Computed values

compound  space group  method  remark  theoretical energy band gap [eV]
barium nitride hydride  No. 166  HSE06  -  1.98
CaCuNpSe3  No. 63  HSE06  -  1.16
Rb3LaHo2Se6  No. 12  r2SCAN+rVV10  4f levels left out  2.37
NdGdH2Cl4  No. 187  HSE06  4f levels left out  5.22
HfNi15Sn4  No. 123  r2SCAN  -  0.00
NiFe5O8  C2/m  HSE06  -  0.79
ScAs3S6  P21/m  HSE06  -  1.26
Ti3Ni2Si3  No. 63  HSE06  -  0.00
Nd4N2Se3  No. 15  HSE06  4f levels left out  2.14
Rb4CaPu3O12  No. 229  HSE06  -  2.02
AmTe2O5Br  No. 139  HSE06  -  3.01
Mn2ZrWO8  Cmmm  HSE06  -  2.64
SrSn2Br6·5H2O  C2/c  r2SCAN+rVV10  -  3.54
orthorhombic lanthanum disulfide  -  HSE06  -  1.30
Ra2FeThO6  No. 225  r2SCAN+U  -  0.00
Ag5ZnGa6  No. 12  r2SCAN  -  0.00
C26H16CuN4O4  No. 2  HSE06  -  3.36
HfZr2Ni4Sb4  No. 121  HSE06  -  0.84
Co2P5O15  P2/c  r2SCAN+U  -  0.00
BaFeCoP2  No. 119  r2SCAN  -  0.00
MnC6O2N6H8  No. 12  HSE06  -  5.13
Zr2Fe2Ge2C  No. 12  HSE06  -  0.00
Au3InBiSb  No. 11  HSE06  -  0.00
HfTi2NiPd3As4  No. 6  HSE06  -  0.00